Crystal, Case, Method, Remark, Result
amorphous Ta2O5 with 4.7 OH/nm², "tetrakis(dimethylamido)hafnium adsorbed, cell footprint 1.27 nm²", transition-state theory on r2SCAN+rVV10, not checked against measurements; one patch of a glass that a learned potential made; the slab has a lower form, "Arrhenius activation energy E_a,des for desorption of the intact molecule, T = 250 °C 2.06 eV; log10(A_des / s⁻¹) for molecular desorption at 250 °C 22.9; log10 of the rate coefficient for molecular desorption in s⁻¹ at 150 °C -1.7; log10 of the rate coefficient for molecular desorption in s⁻¹ at 250 °C 3.0; log10 of the rate coefficient for molecular desorption in s⁻¹ at 350 °C 6.2; log10 of the rate coefficient for molecular desorption in s⁻¹ at 450 °C 8.5"
amorphous HfO2 with 6.7 OH/nm², "MoO2Cl2 adsorbed, cell footprint 1.19 nm²", transition-state theory on ωB97M-V//r2SCAN+rVV10, not checked against measurements; one patch of a glass that a learned potential made, "Arrhenius activation energy E_a,des for desorption of the intact molecule, T = 250 °C 1.76 eV; log10 of the rate coefficient for molecular desorption in s⁻¹ at 150 °C -2.7; log10 of the rate coefficient for molecular desorption in s⁻¹ at 250 °C 1.4; log10 of the rate coefficient for molecular desorption in s⁻¹ at 350 °C 4.1; log10 of the rate coefficient for molecular desorption in s⁻¹ at 450 °C 6.0"